Li₂SiN₂ (No. 164); a calculation of effective masses (r2SCAN on HSE06's structure, without spin-orbit coupling); effective electron mass mn* in the direction of lowest mass: 0.27 m₀; heaviest principal electron mass: 0.97 m₀; electron effective mass for density of states calculations: 0.61 m₀; vertical energy gap from the conduction band edge to the next band up: 3.76 eV; minimum interband spacing to the next-higher band over near-edge electron states: 3.65 eV; average effective mass of holes: 0.91 m₀
Rb2Zn(N3)4 (Pca21); r²SCAN; magnetic moment per atom: 0.00 μB per atom